Calculated properties

We ran rev-vdW-DF2//r2SCAN+rVV10 on the reaction O-H* + AlEt3 → O-AlEt2* + C2H6 (first ligand exchange) on amorphous InGaZnO4 with 6.9 OH per nm² (1.16 nm² cell) (remark: not checked against measurements; one patch of a glass that a learned potential made) and found that its pre-reaction adsorption energy (negative = energetically favorable) is -1.79 eV, its net energy change from isolated reactants to isolated products is -3.04 eV, its reaction energy ΔE<sub>r</sub> before product desorption, referenced to the separated reactants is -3.39 eV and its desorption energy of the gas-phase product is 0.35 eV.
We ran r2SCAN+rVV10 on the reaction Ga(CH3)3(g) → Ga(CH3)2* + CH3* (dissociative adsorption) at the two atoms of one dimer (bare Si and bare Si) on (001)-oriented Si with an otherwise Cl-saturated 2×1 surface reconstruction (2.36 nm² cell) (remark: not checked against measurements) and found that its pre-reaction adsorption energy (negative = energetically favorable) is -1.25 eV and its reaction energy relative to the separated reactants is -3.17 eV.
When the reaction Ti(NMe2)4 → Ti(NMe2)3* + NMe2* (dissociative adsorption) on unpassivated Ir(111) surface (1.02 nm² cell) is calculated with rev-vdW-DF2//r2SCAN+rVV10 (remark: not checked against measurements), the ΔE<sub>ads</sub> before reaction (negative if bound) is -2.84 eV, the reaction energy relative to the separated reactants is -2.73 eV and the best-site reaction energy, separated reactants to product (best of the sites found) is -3.12 eV.
We ran ωB97M-V//r2SCAN+rVV10 on the ligand transfer O* + CF4 → O-CF3* + F*, which hands F to a top Al atom (originally bonded to 3 O) on clean amorphous Al<sub>2</sub>O<sub>3</sub> surface (1.11 nm² cell) (remark: not checked against measurements; one patch of a glass that a learned potential made) and found that its adsorption energy of the reactant in the initial state, negative when bound is -0.29 eV and its reaction energy from the separated reactants to the product is -2.44 eV.
When the reaction N-H* + Si2Cl6 → N-Si(SiCl3)Cl2* + HCl (first ligand exchange; SiCl3 = trichlorosilyl) on TiN(111), with a full layer of NH in the places of the next N (0.93 nm² cell) is calculated with rev-vdW-DF2//r2SCAN+rVV10 (remark: not checked against measurements), the ΔE<sub>ads</sub> before reaction (negative if bound) is -0.46 eV, the E(separated products) − E(separated reactants) is 0.58 eV, the energy of the separated products relative to the separated reactants, at the best site found is -0.64 eV, the energy of the adsorbed products relative to the separated reactants, before desorption is 0.33 eV and the desorption energy of the gaseous product is 0.25 eV.
We ran rev-vdW-DF2//r2SCAN+rVV10 on the reaction O-H* + InMe2(OiPr) → O-InMe(OiPr)* + CH4 (first ligand exchange) on hydroxylated bixbyite In<sub>2</sub>O<sub>3</sub>(111) (3.4 bridging OH nm⁻²) (1.78 nm² cell) (remark: not checked against measurements) and found that its ΔE<sub>ads</sub> before reaction (negative if bound) is -2.24 eV, its E(separated products) − E(separated reactants) is -1.99 eV, its energy of the adsorbed products relative to the separated reactants, before desorption is -2.15 eV and its desorption energy of the gaseous product is 0.16 eV.
When the reaction O-SiH3* + tBuOH → O-SiH2(OtBu)* + H2 (co-reactant's ligand exchange; following O-H* + SiH3(NiPr2) → O-SiH3* + HNiPr2; the grafted Si is bonded to one O of the surface) on α-cristobalite SiO2(101) with 4.9 single silanols per nm² (1.63 nm² cell) is calculated with RPBE//r2SCAN+rVV10 (remark: not checked against measurements), the pre-reaction adsorption energy (negative = energetically favorable) is -0.34 eV, the net energy change from isolated reactants to isolated products is -0.61 eV, the reaction energy ΔE<sub>r</sub> before product desorption, referenced to the separated reactants is -0.60 eV and the desorption energy of the gas-phase product is -0.01 eV.
We ran r2SCAN+rVV10 on the etch step (*N)2(*NH)Si(OH) + H2O(g) → (*N)(*NH)Si(OH)2 + *NH (H2O breaking the Si-N back bond (to *N), with a neighbouring group of the surface as the proton's relay) on amorphous Si<sub>3</sub>N<sub>4</sub> with NH<sub>2</sub> and NH surface densities of 4.3 and 4.3 nm⁻² (at the Si that starts bonded to O at 1.64, N at 1.71, N at 1.79 and N at 1.86 Å, whose 1.86 Å bond breaks, 1.16 nm² cell) (remark: not checked against measurements; one patch of a glass that a learned potential made; one site of one small amorphous model; the surface is metastable, as it has a lower form) and found that its energy of adsorption before reaction (negative = favourable) is -0.71 eV.
We ran r2SCAN+rVV10 on the etch step (*Ge)2GeCl2 + HCl(g) → (*Ge)GeCl3 + *GeH (HCl breaking the Ge-Ge back bond; once the site has reacted with 1 HCl) on Si0.5Ge0.5(100)-(2×1), with one Cl on each dimer atom (at the Ge that starts bonded to Cl at 2.17, Cl at 2.18, Ge at 2.45 and Ge at 2.46 Å, whose 2.46 Å bond breaks, 1.22 nm² cell) (remark: not checked against measurements; includes the strain of a crowded layer; one random arrangement of the alloy) and found that its energy of adsorption before reaction (negative = favourable) is -0.20 eV and its reaction energy from separated reactants to product is -0.24 eV.
We ran ωB97M-V//r2SCAN+rVV10 on the reaction O-Hf(NEtMe)3* + H2O → O-Hf(NEtMe)2(OH)* + HNEtMe (co-reactant's ligand exchange; following O-H* + Hf(NEtMe)4 → O-Hf(NEtMe)3* + HNEtMe; the grafted Hf is bonded to two O and one OH of the surface) on a-HfO<sub>2</sub> with 6.7 OH/nm² (1.19 nm² cell) (remark: not checked against measurements; one patch of a glass that a learned potential made; the reference surface relaxed to a lower form) and found that its ΔE<sub>ads</sub> before reaction (negative if bound) is -0.81 eV, its E(separated products) − E(separated reactants) is -0.38 eV, its energy of the separated products relative to the separated reactants, at the best site found is -0.54 eV, its energy of the adsorbed products relative to the separated reactants, before desorption is -1.22 eV and its desorption energy of the gaseous product is 0.84 eV.
We ran HSE06-D3(BJ)//r2SCAN+rVV10 on the etch step (*C)2(*CH)CH + H2O(g) → (*C)(*CH)CH(OH) + *CH (H2O breaking the C-C back bond) on (2×1)-reconstructed diamond(100) surface, each dimer carbon bonded to a single H (1.01 nm² cell) (remark: not checked against measurements) and found that its energy of adsorption before reaction (negative = favourable) is -0.11 eV and its reaction energy from separated reactants to product is 3.58 eV.
We ran r2SCAN+rVV10 on the ligand transfer F* + SOCl2 → Cl* + SOFCl, which hands Cl to the added Al atom (originally bonded to 5 F) on AlF<sub>3</sub>/α-AlF<sub>3</sub>(01-12) with one AlF<sub>3</sub> unit added (1.92 nm² cell) (remark: not checked against measurements) and found that its adsorption energy of the reactant in the initial state, negative when bound is -1.51 eV, its energy of reaction between the separated reactants and the separated products is 0.52 eV, its ΔE from separated reactants to adsorbed products, prior to desorption is -0.95 eV, its product desorption energy is 1.47 eV and its reaction energy from the separated reactants to the separated products, in the surface's lowest form found is 0.26 eV.
We ran rev-vdW-DF2//r2SCAN+rVV10 on the reaction O-ZnCl* + H2O → O-Zn(OH)* + HCl (co-reactant's ligand exchange; following O-H* + ZnCl2 → O-ZnCl* + HCl; the grafted Zn is bonded to one O and one OH of the surface) on hydroxylated rutile SnO2(110), with 4.7 terminal OH and 4.7 bridging OH per nm² (1.29 nm² cell) (remark: not checked against measurements; sensitive to the slab's thickness) and found that its ΔE<sub>ads</sub> before reaction (negative if bound) is -0.97 eV and its energy of the separated products relative to the separated reactants, at the best site found is 0.98 eV.
When the reaction PH3(g) + CH3* → PH2* + CH4(g) (exchange with a surface group; the molecule's H atom bonds to the surface group's C atom, and the rest of the molecule stays on the surface) at a surface Ga atom on otherwise bare GaAs(111)A-(2 × 2) surface (a neighbouring As bears H, 1.66 nm² cell) is calculated with rev-vdW-DF2//r2SCAN+rVV10 (remark: not checked against measurements), the ΔE<sub>ads</sub> before reaction (negative if bound) is -0.51 eV, the E(separated products) − E(separated reactants) is -0.74 eV, the energy of the adsorbed products relative to the separated reactants, before desorption is -0.88 eV and the desorption energy of the gaseous product is 0.13 eV.
We ran rev-vdW-DF2//r2SCAN+rVV10 on the ligand transfer Cl* + HBr → Br* + HCl, which hands Br to a top Ni atom (originally bonded to 5 Cl) on (10-14) NiCl<sub>2</sub> (1.44 nm² cell) (remark: not checked against measurements) and found that its adsorption energy of the reactant in the initial state, negative when bound is -0.32 eV, its energy of reaction between the separated reactants and the separated products is -0.14 eV and its ΔE from separated reactants to adsorbed products, prior to desorption is 0.64 eV.
We ran HSE06-D3(BJ)//r2SCAN+rVV10 on the etch step NF3(g) → 2 F (each on 1 Zr) + F (on 2 Zr) + N (on 1 O), which forms NO, with the surface's Zr-O and Zr-O parted, where the NO is held as a cation (NF3 breaking its N-F bond) on ZrO<sub>2</sub>(-111) (monoclinic phase, bare surface) (1.33 nm² cell) (remark: not checked against measurements) and found that its adsorption energy of the reactant in the initial state, negative when bound is -0.38 eV and its reaction energy from the separated reactants to the product is -5.11 eV.